Computed values

[r2SCAN on HSE06 geometries] bixbyite In2O3 (Ia-3), Be_In, charge 0, spin 1/2, on the In site with 6 O at a mean 2.19 Å, about C1 symmetry, nucleus: In with 6 O at 2.13 to 2.28 Å, 4.75 Å from the atom with the most spin (remark: a lower, rearranged state exists): ¹¹⁵In nuclear quadrupole coupling constant = -83.9 MHz, local spin population from Voronoi analysis = 0.001 electrons